Simulation summary

- hydroxylated α-cristobalite SiO2(101) (single silanols, 4.9 OH/nm²), reaction O-WF5* + H2S → O-WF4(SH)* + HF (co-reactant's ligand exchange; following O-H* + WF6 → O-WF5* + HF; the grafted W is bonded to one O of the surface), 1.63 nm² surface cell: HSE06-D3(BJ)//r²SCAN+rVV10 (remark: r2SCAN+rVV10 missed its lab check on barriers; a higher saddle may lie on the way) reaction barrier with respect to the adsorbed initial state 1.09 eV, E_TS relative to the separated reactants 0.65 eV, E_a,rev (from adsorbed products) 0.56 eV, overall ΔE‡ including the desorption step (greatest rise from any state to any that follows it) 1.09 eV
- unpassivated Si(100) with a p(2×2) buckled-dimer reconstruction, reaction SiH2I2 → SiH2I* + I* (dissociative adsorption), 1.18 nm² surface cell: r²SCAN+rVV10 (remark: this method missed its lab check on barriers; no saddle was found; the barrier from the intact adsorbed state is unknown) barrier height relative to the starting point of the path 0.00 eV
- β-Si3N4(0001) with 6.0 NH2 and 6.0 NH per nm², etch step (*N)SiF3 + HF(g) + HF(g) → *NH + HF(g) + SiF4(g) (HF breaking the last Si-N back bond, with a second HF as the proton's relay; once the site has reacted with 2 HF; the site also has a dative bond), 1.50 nm² cell: HSE06-D3(BJ)//r²SCAN+rVV10 (remark: r2SCAN+rVV10 missed its lab check on barriers; a higher saddle may lie on the way; a lower path may exist; other bonds change too; the reference surface relaxed to a lower form; the saddle covers only a later part of the step) energy barrier from the adsorbed state 2.16 eV
- clean Ge(111)-(2×2) with adatoms, reaction Ga(C2H5)3(g) → Ga(C2H5)2* + C2H5* (dissociative adsorption; Ga(C2H5)2 goes to the Ge rest atom and C2H5 to the Ge adatom) at an adatom and the nearest rest atom (bare Ge and bare Ge), surface cell area 1.66 nm²: r²SCAN+rVV10 (remark: this method missed its lab check on barriers) energy barrier measured from the adsorbed state 0.39 eV, transition state energy with respect to the isolated reactants -0.79 eV, energy barrier of the reverse step 0.96 eV, maximum uphill energy along the reaction pathway, from any state to any later one 0.39 eV